Calculations on a zinc–vacancy defect pair ($\mathrm{Zn_{Ga}}$–$\mathrm{v_{As}}$) in zincblende GaAs (charge state -1, total spin 1/2, point group approx. Cs) with PBEsol on HSE06 geometries (remark: this charge is never the stable one) yield a net spin on all the As atoms of 0.37 electrons, a net spin on all the Ga atoms of 0.62 electrons and a net spin on all the Zn atoms of 0.01 electrons.